Crystal & Symmetry & Case & Functional & Remark & Result \\
\hline
Ir3MoTi2Hf2 & I-4m2 & (001)-plane biaxial strain: +1%, cell clamped out of plane & DFT (r2SCAN) & doubtful: the average over energy may be far from the value at the Fermi level itself, and can even change the other way & electronic DOS in a window of about ±0.2 eV centered on the Fermi energy 0.434 states/eV per atom \\
Sn4Pd2Sc3 & P-6 & - & rMS-RPBEl & - & formation energy -0.73 eV atom⁻¹ \\